DFT results

Formula  Space group  System  Functional  Result
rhombohedral BiFeO3  R3c  Bi 4f core level, reference: bismuth, in space group 166  r2SCAN meta-GGA  core-level binding energy referenced to the VBM 157.36 eV; XPS chemical shift 0.36 eV; core-level shift excluding final-state screening -0.66 eV; final-state screening contribution to the chemical shift 1.02 eV
cubic ScN  -  Sc 2p3/2 core level  HSE06 hybrid DFT  core-level binding energy referenced to the VBM 398.15 eV
cubic Ga4Sb3As  P-43m, No. 215  Sb 3d core level, reference: antimony, in space group 166  r2SCAN meta-GGA  core-level binding energy referenced to the VBM 527.71 eV; XPS chemical shift -0.49 eV; core-level shift excluding final-state screening -0.87 eV; final-state screening contribution to the chemical shift 0.38 eV
cubic Ag3PO4  P-43n, No. 218  P 2p3/2 core level  HSE06 hybrid DFT  core-level binding energy referenced to the VBM 130.87 eV
BaZnF4  Cmc21  Ba 3d core level, reference: barium, in space group 229  r2SCAN meta-GGA  core-level binding energy referenced to the VBM 777.82 eV; XPS chemical shift -2.68 eV; core-level shift excluding final-state screening -5.49 eV; final-state screening contribution to the chemical shift 2.81 eV
Ca2FeN2  C2/m  Fe 2p3/2 core level  HSE06 hybrid DFT  core-level binding energy referenced to the VBM 706.09 eV
monoclinic NbLaBa2O6  C2/m, No. 12  Ba 3d core level, reference: barium, in space group 229  r2SCAN meta-GGA  core-level binding energy referenced to the VBM 778.22 eV; XPS chemical shift -2.28 eV; core-level shift excluding final-state screening -4.05 eV; final-state screening contribution to the chemical shift 1.77 eV
rhombohedral Bi2GeTe4  R-3m, No. 166  Bi 4f core level, reference: bismuth, in space group 166  r2SCAN meta-GGA  core-level binding energy referenced to the VBM 157.50 eV; XPS chemical shift 0.50 eV; core-level shift excluding final-state screening 0.45 eV; final-state screening contribution to the chemical shift 0.05 eV
orthorhombic ScYO3  Pnma, No. 62  Y 3d core level, reference: yttrium, in space group 194  r2SCAN meta-GGA  core-level binding energy referenced to the VBM 155.02 eV; XPS chemical shift -0.78 eV; core-level shift excluding final-state screening -3.02 eV; final-state screening contribution to the chemical shift 2.25 eV
trigonal IrNiLaO6  P312, No. 149  Ir 4f core level, reference: iridium, in space group 225  r2SCAN meta-GGA  core-level binding energy referenced to the VBM 62.54 eV; XPS chemical shift 1.74 eV; core-level shift excluding final-state screening 1.61 eV; final-state screening contribution to the chemical shift 0.13 eV
cubic AlIn7P8  F-43m, No. 216  In 3d5/2 core level  HSE06 hybrid DFT  core-level binding energy referenced to the VBM 441.03 eV
tetragonal ZnMgSe2  I-42d, No. 122  Zn 2p core level, reference: zinc, in space group 194  r2SCAN meta-GGA  core-level binding energy referenced to the VBM 1020.90 eV; XPS chemical shift -0.90 eV; core-level shift excluding final-state screening -2.17 eV; final-state screening contribution to the chemical shift 1.27 eV